[PBE] InGaO3 [Cm], -1.2% uniaxial strain along [010]: mean transverse strain ε_trans = 0.332 %
[PBEsol] CdHgSSe [P3m1], +1.6% uniaxial strain along [0001]: mean transverse strain ε_trans = -0.501 %
[PBE] MgGeN2 [R-3m], -0.8% uniaxial strain along [0001]: mean transverse strain ε_trans = 0.073 %
[PBEsol] SiO2 [Pna21], +3.6% uniaxial strain along [010]: mean transverse strain ε_trans = 0.258 %
[PBEsol] CoIrNi2Si8 [R-3m], uniaxial [0001] strain of +2%: mean transverse strain ε_trans = -0.611 %
[PBE+D3(BJ)] CdSnS2 [R3m], uniaxial [1-100] strain of -1.5%: mean transverse strain ε_trans = 0.548 %
[PBE+D3(BJ)] Mo3ReS6Se2 [P-6m2], uniaxial [1-100] strain of +0.5%: mean transverse strain ε_trans = -0.102 %
[rVV10] Ga4TeSe3 [P3m1], uniaxial [11-20] strain of +0.75%: mean transverse strain ε_trans = -0.202 %
[PBE+D3(BJ)] W2MoReS8 [P3m1], uniaxial [11-20] strain of +1.2%: mean transverse strain ε_trans = -0.202 %
[r2SCAN] CaBe2As2 [P-3m1], uniaxial [0001] strain of +2%: mean transverse strain ε_trans = -0.329 %
[PBE] Zr2In3Al3 [P-4m2], uniaxial [001] strain of +1.5%: mean transverse strain ε_trans = -0.570 %
[PBEsol] gadolinium chloride [P63/m], uniaxial [0001] strain of -1%: mean transverse strain ε_trans = 0.517 %
[PBEsol] boron suboxide [R-3m], uniaxial [1-100] strain of +1.6%: mean transverse strain ε_trans = -0.244 %
[PBE] PbFCl [P63/mmc], uniaxial [0001] strain of +0.5%: mean transverse strain ε_trans = -0.083 %
[PBE] TaWC2 [R-3m], uniaxial [0001] strain of +1.2%: mean transverse strain ε_trans = -0.347 %
[r2SCAN] MgCdSn2O6 [R3], uniaxial [0001] strain of +1.5%: mean transverse strain ε_trans = -0.293 %